First-principles data

With HSE06 on r²SCAN geometries, we obtain for an O atom (bonded to 1 In and 2 Ga; to 2 In and 1 Ga without the defect; 2.84 Å from the defect) at interstitial H (charge -1; as H on metal; nearest metals In at 1.8 Å, Ga at 2.1 Å, Ga at 2.6 Å, Ga at 2.8 Å and Ga at 2.8 Å) in amorphous InGaZnO4 generated with a cooling rate of 3 K/ps (remark: such values missed their lab check; a learned potential made the glass; usually not the lowest form at this charge; includes a lasting rearrangement of the glass) an oxygen-17 quadrupolar coupling C_Q of 2.92 MHz.

With r²SCAN+rVV10, we obtain for Ta(110) with 1/4 ML of substitutional Co in the topmost layer (remark: the slab's magnetism may be an artefact; the added element's arrangement is assumed) a work function of 4.55 eV.

Calculations on BH2OC(CH3)(CHC(CH3)(O))* → BHOC(CH3)(CHC(CH3)(O))* + H* on Mo(111) with RPBE//rev-vdW-DF2 (remark: not checked against measurements) yield an energy of reaction with all species adsorbed separately of -0.47 eV.

Calculations on O vacancy decorated with 2 H atoms near the amorphous HfO2/amorphous InGaZn4O7 interface (1.8 Å into the a-HfO2 from interface 1) with HISS (remark: one site in one model; one charge is only metastable; the same calculation in HSE06 missed its lab check) yield a (+2/0) charge transition level above the VBM of amorphous InGaZn4O7 of 3.98 eV.

With rev-vdW-DF2, we obtain for an adatom of Se on free-standing monolayer WSe2 (2H) under 2% biaxial compression (remark: not checked against measurements) a binding energy of the free neutral atom to the sheet (positive if bound) of 1.37 eV.

With ωB97M-V//ωB97X-D3(BJ), we obtain for the gas-phase dissociative ionization e⁻ + AsMe2(iPr) → AsMe2 + iPr⁺ + 2 e⁻ (remark: not checked against measurements) an E_th (thermochemical, 0 K) of 9.76 eV.

With r²SCAN+rVV10, we obtain for a free-standing (101) film of 6 cation layers cut from tetragonal (P42/nmc) HfO2 (indexed on a 3.6 × 3.6 × 5.2 Å cell, bare, doped with 1 Si for Hf per 45 Å² cell, dopants in the second cation layer) (remark: not checked against measurements) an average effective coordination number (ECN) of silicon atoms of 4.0, a mean Si bond distance of 1.680 Å, a mean net atomic charge of Si from Bader analysis of 3.21 e and an average change in bond vectors far from the dopants of 0.04 Å.

Calculations on an S vacancy near the a-Al2O3/monolayer-MoS2 interface (1.5 Å into the monolayer MoS2 from interface 1, total charge 0, reaction: the S vacancy + H2 → 2 H on its cations) with r²SCAN+rVV10 + transition-state theory with a kT/h prefactor (remark: one path at one site in one model; a lower spin state wasn't relaxed; not checked against measurements) yield a log10 of the zero-point-energy-corrected forward reaction frequency in Hz (s⁻¹) at 125 °C of 4.3, a log10 of the zero-point-energy-corrected forward reaction frequency in Hz (s⁻¹) at 400 °C of 8.0, a log10(k_reverse [s⁻¹]) at 125 °C, incl. ZPE of 1.4 and a log10(k_reverse [s⁻¹]) at 400 °C, incl. ZPE of 6.3.

With r²SCAN+rVV10, we obtain for the reaction Si-O + NH3 → Si-NH2 + H-O of one molecule with one Si-O bond in organosilicate glass (SiCOH) in porous form (methyl:Si = 2:3, cell formula Si27C18O45H54) (on average for 3 bonds taken as representative) (remark: this method missed its lab check on reaction energies; the glass is a bond-switching model) an energy of the product minus that of the free molecule plus the empty glass of 0.51 eV.

Calculations on substitutional Cr on the Si site (Cr_Si) in α-quartz silica with r2SCAN meta-GGA yield a Bader charge of the Cr atom in charge state +2 of 2.30 e, a Bader charge of the Cr atom in charge state +1 of 2.21 e, a Bader charge of the Cr atom in charge state 0 of 2.10 e, a Bader charge of the Cr atom in charge state -1 of 1.89 e and a Bader charge of the Cr atom in charge state -2 of 1.47 e.

Calculations on a Zn atom (bonded to 4 O; 2.80 Å from the defect) at an O vacancy (charge +2; the missing O was bonded to 1 In, 1 Ga and 2 Zn; nearest metals In at 2.2 Å, Zn at 2.6 Å, Zn at 2.8 Å, Ga at 2.9 Å and Zn at 3.0 Å) in In-Ga-Zn oxide (amorphous, 5:1:6 metal atomic ratio) with r2SCAN meta-GGA (remark: not checked against measurements; a learned potential made the glass; the structure isn't a minimum in HSE06; without the cell's charged background, about 0.2 eV higher per unit of positive charge; with the core hole its sign may differ) yield an initial-state Zn 1s core-level binding energy shift relative to the Zn average in the defect-free film of 0.55 eV and an initial-state Zn 1s core-level shift (CLS) from the same atom's binding energy in the pristine structure of 0.22 eV.

With HSE06 on r²SCAN+rVV10 geometries, we obtain for the tetragonal (P42/nmc) phase of HfO2 doped with Al on 6.25% of cation sites, with 1.56% of the O sites vacant for charge compensation (epitaxially strained to the (001) plane of the polar phase at -1% biaxial strain, in its own lowest-energy orientation, single Hf30Al2O63 SQS) (remark: not checked against measurements; the tetragonal cell is distorted, and is tetragonal only on average) a shift of the highest occupied level from its position in the polar Pca2_1 film, using anion alignment of -0.10 eV and an E_CBM − E_CBM(polar Pca21 film), aligned at the anions of 0.33 eV.

With r2SCAN meta-GGA, we obtain for orthorhombic scandium copper silicide ScCuSi [Pnma] (geometry optimized at the r²SCAN level, axis convention b < a < c) an a-axis ρ₀λ figure of merit in the constant-mean-free-path approximation of 54.5 ×10⁻¹⁶ Ω m², a ρ₀λ product along b (constant mean free path approximation) of 28.8 ×10⁻¹⁶ Ω m², a ρ₀λ product along c (constant mean free path approximation) of 28.7 ×10⁻¹⁶ Ω m² and a ρ_0λ from the directionally averaged conductivity in the constant-mean-free-path approximation of 34.1 ×10⁻¹⁶ Ω m².

Calculations on Na interstitial in a-Ta3N5 (+1 charge state, average over supercells) with DD-PBE0 on r²SCAN geometries (remark: not checked against measurements; a learned potential made the glass) yield an energy barrier to migrate 10 Å from the most stable site of 3.91 eV.

Calculations on the gas-phase dissociative ionization e⁻ + tBu-amd → CH3C(N)NC(CH3)3⁺ (rearranged) + tBu + 2 e⁻ (parent molecule: the neutral radical of the N,N'-di-tert-butylacetamidinato ligand) with PBE0-D3(BJ)//ωB97X-D3(BJ) (remark: not checked against measurements) yield an E_th (thermochemical, 0 K) of 8.44 eV.

Calculations on the gas-phase dissociative ionization e⁻ + Cu(acac)(PH3) → Cu(PH3) + acac⁺ (rearranged) + 2 e⁻ (acac: acetylacetonato) with ωB97M-V//ωB97X-D3(BJ) (remark: not checked against measurements) yield an E_th (thermochemical, 0 K) of 12.57 eV.